{"formula": "RhCoHgAl", "sg": "F-43m", "xc": "MACE-MPA-0 (machine-learned potential)", "volume [Å³ per atom]": 14.9}
{"formula": "Pt3S2Se2Te2", "sg": "P3m1", "case": "+3% uniaxial strain along [11-20]", "xc": "LDA", "density of states within about 0.2 eV of the Fermi level [states/eV per atom]": 0.312}
{"formula": "ordered Mg0.5Zn0.5ZrPt2", "sg": "R-3m", "case": "R-3m site ordering, fraction of unlike pairs = 100%", "xc": "HSEsol", "theoretical band gap [eV]": 0.00}
{"formula": "ZnIrBr6", "sg": "R-3", "xc": "PET-OMAD-S (machine-learned potential)", "volume [Å³ per atom]": 24.1}
{"formula": "Ge2CdBi2", "sg": "I4/mmm", "xc": "PET-OMAD-S (machine-learned potential)", "volume [Å³ per atom]": 24.9}
{"formula": "ordered Zn0.5Hg0.5S0.5Se0.5", "sg": "P3m1", "case": "(10-10) biaxial strain, ε = -1.5%", "xc": "rVV10+U", "remark": "doubtful: the gap is so narrow that the bands may be crossed or inverted", "theoretical smallest direct gap [eV]": 0.131}
{"formula": "Hf8Cr", "sg": "I4/mmm", "xc": "PBEsol", "volume [Å³ per atom]": 20.3}
{"formula": "Nb2RuIrO8", "sg": "Imm2", "xc": "HSE06", "largest spin moment on one atom [μB]": 0.808}
{"formula": "Sn2SiPTe2", "sg": "P-4m2", "xc": "MS1", "density of states within about 0.2 eV of the Fermi level [states/eV per atom]": 0.508}
{"formula": "La2SiO5", "sg": "C2/c", "case": "-1.5% biaxial strain in the (001) plane", "xc": "r2SCAN", "lowest optical phonon at the zone centre (negative if imaginary) [cm⁻¹]": 36.93, "mean electronic relative permittivity": 3.398, "long-wavelength refractive index (mean over directions)": 1.843, "measured": "unstrained La2SiO5 (P21/c): refractive index 1.875 (at 589 nm, greatest principal value)"}
{"formula": "NbPd3Zn2", "sg": "P4/mmm", "xc": "PET-OMat-S (machine-learned potential)", "bulk modulus [GPa]": 154}
{"formula": "Ti4NbGa3", "sg": "I4/mmm", "xc": "MACE-MPA-0 (machine-learned potential)", "remark": "without LO-TO splitting", "highest zone-center phonon frequency [cm⁻¹]": 235}
{"formula": "ordered CdSn0.5Ge0.5Bi2", "sg": "Ama2", "xc": "rMS-RPBEl", "theoretical band gap [eV]": 0.00}
{"formula": "NbRh2Zn", "sg": "I4/mmm", "xc": "PBEsol", "formation energy [eV per atom]": -0.53}
{"formula": "CuLi8", "sg": "I4/mmm", "xc": "r2SCAN", "formation energy [eV per atom]": 0.03}
{"formula": "Ni4Sn3Bi", "sg": "Cm", "xc": "SG4", "volume [Å³ per atom]": 17.2}
{"formula": "Sr3NbN3", "sg": "Cmcm", "case": "constrained to the Ca3NbN3 lattice", "xc": "PBEsol", "remark": "doubtful", "hole mass (harmonic mean over directions) [m_e]": 1.448}
{"formula": "SiPdGe", "sg": "Pnma", "xc": "LAK", "theoretical band gap [eV]": 0.00}
{"formula": "Au2CdSiSe2Te2", "sg": "Fmm2", "xc": "WC", "remark": "doubtful: it includes the strain energy of another functional's geometry", "formation energy [eV per atom]": -0.10}
{"formula": "Cs3CrO8", "sg": "I-42m", "xc": "r2SCAN", "lattice constant a [Å]": 7.331, "lattice constant c [Å]": 8.130, "density [g/cm³]": 4.399, "mean distance to the nearest neighbour [Å]": 1.863}
{"formula": "Ti2Fe2Ir2SnAl", "sg": "P-4m2", "case": "uniaxially strained by -3% along [110], zero transverse strain", "xc": "HSE06", "density of states within about 0.2 eV of the Fermi level [states/eV per atom]": 0.111, "spin polarisation near the Fermi level [%]": 94.17, "largest spin moment on one atom [μB]": 1.031, "energy relative to the unstrained cell [meV/atom]": 15.48, "uniaxial stress, positive in tension [GPa]": -12.31}
{"formula": "MnFeGe", "sg": "Pmmn", "case": "(001) biaxial strain, ε = +2.4%", "xc": "PBEsol+SOC", "net magnetic moment [μB per atom]": 1.61}
{"formula": "wolframite-type MnMoO4", "sg": "P2/c", "xc": "r²SCAN+SOC", "theoretical band gap [eV]": 0.63}
{"formula": "CuAsTe3", "sg": "Cmc21", "xc": "vdW-DF3-opt2", "formation energy [eV per atom]": 0.06}